First-principles data

At the DFT-r2SCAN level, Ni substituting for Al at the Σ3 (111)[1-10] symmetric tilt grain boundary in CsCl-type RuAl (one solute atom per 0.62 nm²) (remark: not checked against measurements) shows an energy change on moving the solute from a substitutional site in bulk RuAl to the most stable segregation site of -0.32 eV.